MoPb2 in P6422, (0001) surface, 12.6 Å film
functional: PBE
remark: doubtful: it includes the strain energy of another functional's geometry
γ_surf: 0.51 J/m^2

rhombohedral BN, nanosheet, layer count 1
functional: HSE06@PBE
ionization potential: 6.63 eV

Mg3ZnO4, (100)-oriented film, ca. 8 Å thick
functional: HSE06@PBE
electron affinity: 2.24 eV

tetragonal CsO2
functional: PBE+D3
DOS within ~0.2 eV of EF: 2.286 states/eV per atom
avg. Fermi velocity vF: 0.800 10⁵ m/s

hexagonal close-packed Ni, (0001)-oriented surface, 10.2 Å thick film
functional: PBE
WF: 5.09 eV
observed: Ni (fcc, Fm-3m): work function = 5.15 eV

PdPt3GeSi3 in Pm
functional: PBE
theoretical density: 11.24 g cm⁻³
mean distance to the closest neighbouring atom: 2.456 Å
a-axis length: 5.685 Å
unit-cell edge length b: 3.624 Å
lattice parameter c: 6.087 Å
angle β between the conventional lattice vectors a and c: 90.16 deg

WP2 in C2/m, (100) surface, 7.4 Å film
functional: PBEsol
mean distance to the closest neighbouring atom: 2.411 Å
film thickness (nucleus to nucleus): 5.702 Å
shortest interatomic distance: 2.263 Å

CsRbAg4I6 in Amm2
functional: PBEsol
theoretical density: 5.157 g cm⁻³
mean distance to the closest neighbouring atom: 2.971 Å
a-axis length: 5.799 Å
unit-cell edge length b: 11.20 Å
lattice parameter c: 14.00 Å
average distance from Cs to its 8 nearest neighbors: 3.902 Å

Hf2ZrCN2 in P-3m1, (10-10) surface, 11.2 Å film
functional: r2SCAN
DOS within ~0.2 eV of EF: 0.239 states/eV per atom

stishovite (SiO2) in P42/mnm, (100)-oriented surface, 12.7 Å thick film
functional: PBEsol
electron affinity: 4.01 eV
observed: SiO2 (phase not stated): electron affinity = 0.9 eV

TiTaSi4 in F222, neutral Si-on-Ta antisite, 48-atom cell, from the pure elements
functional: r2SCAN
E_f: 5.08 eV

MgTiO3, (0001)-oriented film, ca. 9 Å thick
functional: HSE03
electron affinity: 1.93 eV